clean TiN(100), Mo(CO)6 adsorbed on a full inhibitor layer of aniline (bound by aniline → C6H6N* + ½ H2; 4.5 per nm²), less one molecule per cell,, in-plane cell area 1.78 nm²; optB88-vdW//r²SCAN+rVV10 (remark: not checked against measurements; its electronic state is in doubt); molecular ΔE_ads (negative for binding) -0.75 eV
hydroxylated monoclinic HfO2(-111), with 2.3 terminal OH and 2.3 bridging OH per nm², RuO4 adsorbed, 1.31 nm² cell; transition-state theory on rev-vdW-DF2//r²SCAN+rVV10 (remark: not checked against measurements); Arrhenius desorption activation energy of the intact molecule at 250 °C 0.97 eV; log10 of the first-order rate constant for molecular desorption in s⁻¹ at 150 °C 6.2; log10 of the first-order rate constant for molecular desorption in s⁻¹ at 250 °C 8.5; log10 of the first-order rate constant for molecular desorption in s⁻¹ at 350 °C 10.0; log10 of the first-order rate constant for molecular desorption in s⁻¹ at 450 °C 11.0